DFT results

1. tetragonal TaRu4Al3 [P4/mmm, tetragonal]: DFT (PBEsol) lowest zone-center optical phonon frequency (negative if imaginary) 132.4 1/cm